Formula  Symmetry  System  Method  Remark  Heat of formation [eV/atom]  measured
NiPdPtCo  Pmmm  -  GGA-PBE  doubtful: it includes the strain energy of another functional's geometry  0.01  -
In₃NPAs  P3m1  -  GGA-PBEsol  -  0.06  -
CdSnS₂  R-3m  -  GGA-PBEsol  -  -0.48  -
SnAgY  P6₃mc  -  r²SCAN  -  -0.68  -
VCsBr₃  P6₃/mmc  -  PET-OMat-S+D3(BJ) (machine-learned potential)  not the ground state  -1.48  -
PbSnCSi  Pmm2  superlattice with 3/3 periodicity  r2SCAN+D3(BJ)  doubtful: it includes the strain energy of another functional's geometry  0.87  -
A15 Mo₃Ge  -  -  SCAN  doubtful: it includes the strain energy of another functional's geometry  -0.18  formation enthalpy -21 kJ/mol
Li₆O₂BrCl  P4/mmm  superlattice with 2/2 periodicity  GGA-PBEsol  -  -1.82  -
VTe2  -  sheet  MACE-MPA-0 (machine-learned potential)  doubtful: it includes the strain energy of another functional's geometry  -0.31  -
Zn₃Mg₃S₂Se₄  Pmn2₁  superlattice with 2/2 periodicity  GGA-PBEsol  -  -0.98  -
RuCoO₃  R3c  -  WC  not the ground state; doubtful  -1.00  -
PbHgTe2  -  sheet  MACE-MPA-0+D3(BJ) (machine-learned potential)  -  0.08  -
InTe  -  sheet  PBE+D3  doubtful: it includes the strain energy of another functional's geometry  -0.28  -
Cd₂ZnMgTe₄  P-4m2  superlattice with 2/2 periodicity  PET-MAD-S 1.6 (machine-learned potential)  -  -0.71  -
Re₂V₂ZrHf  Imm2  superlattice with 1/1 periodicity  GGA-PBEsol  -  -0.39  -
Sn₄TeSSe₂  P4/mmm  superlattice with 1/1 periodicity  GGA-PBE  -  -0.36  -